Calculated properties

Formula & Space group & Case & Method & Remark & Result \\
\hline
Cr2Ir & Fd-3m & - & r2SCAN & without LO-TO splitting & ω_max(Γ) 288 cm^-1 \\
LaCuAs & P6_3/mmc & - & PET-MAD-S 1.6 (machine-learned potential) & - & minimum optical phonon frequency ω_min at the Γ point (imaginary modes negative) 78.36 cm^-1 \\
ReMoB2 & Amm2 & with the lattice vectors of ReCrB2 & PET-OMat-S (machine-learned potential) & without LO-TO splitting & ω_max(Γ) 769 cm^-1 \\
Lu4InGaN6 & P2/m & - & HSE06 & - & calculated VBM–CBM gap 2.1 eV \\
Al2Si2SO5 & Cm & - & PBEsol & doubtful & mh* (harmonic average over directions) 2.049 m_0 \\
ScPSe3 & P2_1/m & - & r2SCAN & - & calculated VBM–CBM gap 0.5 eV \\
NbIr & P2_1/m & - & PBEsol+DMFT & - & max. long-lived d moment (PM state) 0.058 μB; largest instantaneous d-shell magnetic moment 1.714 μB; effective mass enhancement 1.067 \\
HfTi2GaB & P4/mmm & - & AM05 & - & DOS within ~0.2 eV of EF 0.620 states/eV per atom \\
Zn3TeS2 & I2_12_12_1 & biaxial ε∥ = +1%, (001) plane & r2SCAN & - & average volume per atom 21 Å³ per atom \\
CsYTe2 & P-3m1 & - & PBEsol & - & minimum optical phonon frequency ω_min at the Γ point (imaginary modes negative) 46.51 cm^-1; direction-averaged optical dielectric constant 6.826; lattice thermal conductivity at room temperature, averaged over x, y and z 1.724 W/m·K; in-plane (⊥ c) lattice thermal conductivity at room temperature 1.917 W/m·K; c-axis phonon thermal conductivity κph at room temperature 1.340 W/m·K; κl,avg (300 K, no isotope scattering) 1.730 W/m·K \\
GaGe2P & I-42d & - & PBEsol & - & transverse wave speed cT in a polycrystalline solid 3.128 km/s; elastic Debye temperature θD 370.3 K \\
Sr3TaN3 & Cmcm & - & r2SCAN & - & ε(0) 17 \\
In3Al2GaSb6 & P31m & (0001) in-plane biaxial strain of +1.5%, no out-of-plane cell relaxation & r2SCAN & - & calculated VBM–CBM gap 0.4 eV \\
SrCa2NAs & P4/mmm & - & PET-OMAD-S+D3(BJ) (machine-learned potential) & - & average volume per atom 21 Å³ per atom \\
PbCd4Te2Se3 & Cm & - & PET-MAD-S 1.6 (machine-learned potential) & - & average volume per atom 33 Å³ per atom \\
NiHgF6 & R-3 & - & r2SCAN & - & electron effective mass 3.81 m_0 \\
Ba3Sr5Si16 & Pm & - & PBEsol & doubtful & direction-averaged optical dielectric constant 15.89; direction-averaged n(0) 3.986 \\
CaMn2As2 & P-3m1 & - & MS-B86bl & not the ground state & magnetic moment 1.9 μB/atom \\
CaLa2Au & R-3m & - & MS-PBEl & - & DOS within ~0.2 eV of EF 1.333 states/eV per atom; Fermi velocity averaged over the Fermi surface 2.107 10⁵ m/s \\
Sb2Te5 & Fdd2 & - & PET-OMat-S (machine-learned potential) & doubtful: it relaxed to a cell whose proportions differ from the given one's by over 8% & average volume per atom 47 Å³ per atom \\
Rh & I4/mmm & - & AM05 & - & DOS within ~0.2 eV of EF 1.536 states/eV per atom; Fermi velocity averaged over the Fermi surface 5.118 10⁵ m/s \\
Ta2WB2 & P4/mbm & - & r2SCAN & - & DOS within ~0.2 eV of EF 0.207 states/eV per atom \\
Ga2Al3As5 & Cm & P = 1 GPa & mBEEF & - & calculated VBM–CBM gap 1.9 eV \\
Ti2Sn & P-62m & - & HSE06 & - & ΔEf -0.2 eV atom⁻¹ \\
MgRh2Al & P4/mmm & - & PBEsol & - & elastic Debye temperature θD 490.4 K \\
RbNaCdO2 & C2/m & - & r²SCAN+D3(BJ) & doubtful & mh* (harmonic average over directions) 2.312 m_0 \\
V3C4 & Immm & - & HSE06 & - & average volume per atom 8 Å³ per atom \\
RhSi2 & Fm-3m & - & PBEsol & without LO-TO splitting & ω_max(Γ) 291 cm^-1 \\
LaZrN2I & P2_1/m & P = 2 GPa & r²SCANh & - & calculated minimum vertical band gap 3.075 eV \\
V2Cr2Mo & Amm2 & - & r2SCAN & - & ΔEf 0.0 eV atom⁻¹ \\
Si4GeC3 & P-43m & - & OFR2 & - & average volume per atom 13 Å³ per atom \\
GaAl3N2P2 & Pm & +4.5% strain applied along the [001] axis & PBEsol & - & E_strain 14.94 meV/atom; uniaxial stress σ (positive in tension) 7.308 GPa \\